ordered Ge2Sn0.5Si0.5N4 (No. 6) by PBEsol => excess enthalpy over a mechanical mixture of P21/m Ge2SiN4 and P21/m Ge2SnN4 38.21 meV atom⁻¹